Compound, Symmetry, Method, Result
orthorhombic Ru₂I₅Br, Amm2, r2SCAN+rVV10, resistivity–mean free path product along the worst axis 719 ×10⁻¹⁶ Ω m²
hexagonal Zr₁₀Bi₃Sb₃, P6̄2m, r²SCAN, resistivity–mean free path product along the worst axis 70.0 ×10⁻¹⁶ Ω m²
orthorhombic La₅YGa₆, Cmmm, r²SCAN, resistivity–mean free path product along the worst axis 28.8 ×10⁻¹⁶ Ω m²
monoclinic ScW₂Mo₈, C2/m, r²SCAN, resistivity–mean free path product along the worst axis 13.6 ×10⁻¹⁶ Ω m²
monoclinic Ba₅Ca, C2/m, r²SCAN, resistivity–mean free path product along the worst axis 93.3 ×10⁻¹⁶ Ω m²; spin polarisation of the current 25 %
LuPd2Ge, Pnma, r²SCAN, resistivity–mean free path product along the worst axis 43.0 ×10⁻¹⁶ Ω m²
rhombohedral Sc₃Pt₂, R3̄, r²SCAN, resistivity–mean free path product along the worst axis 27.6 ×10⁻¹⁶ Ω m²
ScNiSi2, Cmcm, r²SCAN, resistivity–mean free path product along the worst axis 21.8 ×10⁻¹⁶ Ω m²
rhombohedral Hf₃Pd₂Al₇, R3̄m, r²SCAN, resistivity–mean free path product along the worst axis 26.5 ×10⁻¹⁶ Ω m²
tetragonal LaIr₂Sn₂, I4/mmm, r²SCAN, resistivity–mean free path product along the worst axis 16.4 ×10⁻¹⁶ Ω m²
monoclinic Fe₉Ge, C2/m, r²SCAN, resistivity–mean free path product along the worst axis 14.3 ×10⁻¹⁶ Ω m²; spin polarisation of the current 69 %
Ba2GaSnSe5, Cmc21, r2SCAN+rVV10, resistivity–mean free path product along the worst axis 127 ×10⁻¹⁶ Ω m²
monoclinic Y₃AsTe₂, C2/m, r2SCAN+rVV10, resistivity–mean free path product along the worst axis 32.4 ×10⁻¹⁶ Ω m²
tetragonal NbPtGa₂, P4/mmm, r²SCAN, resistivity–mean free path product along the worst axis 11.6 ×10⁻¹⁶ Ω m²
tetragonal Mn₃Co₄Al, I4/mmm, r²SCAN, resistivity–mean free path product along the worst axis 30.7 ×10⁻¹⁶ Ω m²; spin polarisation of the current 98 %
monoclinic ZnIn₆Ga₃, P2₁/c, r²SCAN, resistivity–mean free path product along the worst axis 17.1 ×10⁻¹⁶ Ω m²
CuAgZn6, P-6m2, r²SCAN, resistivity–mean free path product along the worst axis 9.96 ×10⁻¹⁶ Ω m²
orthorhombic La₃Ag₉Ga₂, Immm, r²SCAN, resistivity–mean free path product along the worst axis 34.7 ×10⁻¹⁶ Ω m²
hexagonal LaCoZn, P6̄2m, r²SCAN, resistivity–mean free path product along the worst axis 32.5 ×10⁻¹⁶ Ω m²
monoclinic CaLa₂YTe₄, P2/m, r2SCAN+rVV10, resistivity–mean free path product along the worst axis 21.9 ×10⁻¹⁶ Ω m²
Y2MnAlC, P4/mmm, r²SCAN, resistivity–mean free path product along the worst axis 28.7 ×10⁻¹⁶ Ω m²
tetragonal YNb₂Ru₂, I4/mmm, r²SCAN, resistivity–mean free path product along the worst axis 16.3 ×10⁻¹⁶ Ω m²
trigonal Sc₂Pd₄GaAl, P3̄m1, r²SCAN, resistivity–mean free path product along the worst axis 17.1 ×10⁻¹⁶ Ω m²
monoclinic AgPdBr₅, C2/c, r2SCAN+rVV10, resistivity–mean free path product along the worst axis 419 ×10⁻¹⁶ Ω m²
Ho2CuGe6, Amm2, r²SCAN, resistivity–mean free path product along the worst axis 36.6 ×10⁻¹⁶ Ω m²
tetragonal Sc₅NbZn₄, P4/mmm, r²SCAN, resistivity–mean free path product along the worst axis 21.2 ×10⁻¹⁶ Ω m²
SrPtGe2, R-3m, r²SCAN, resistivity–mean free path product along the worst axis 31.9 ×10⁻¹⁶ Ω m²
monoclinic Sr₂AuP₂, C2/m, r2SCAN+rVV10, resistivity–mean free path product along the worst axis 823 ×10⁻¹⁶ Ω m²
SrPdAu11, C2/m, r²SCAN, resistivity–mean free path product along the worst axis 23.7 ×10⁻¹⁶ Ω m²
monoclinic In₈Sn₃, C2/m, r²SCAN, resistivity–mean free path product along the worst axis 9.96 ×10⁻¹⁶ Ω m²
monoclinic CoPdAs₄, P2/m, r²SCAN, resistivity–mean free path product along the worst axis 50.9 ×10⁻¹⁶ Ω m²
Cr5CoRh6, Immm, r²SCAN, resistivity–mean free path product along the worst axis 14.4 ×10⁻¹⁶ Ω m²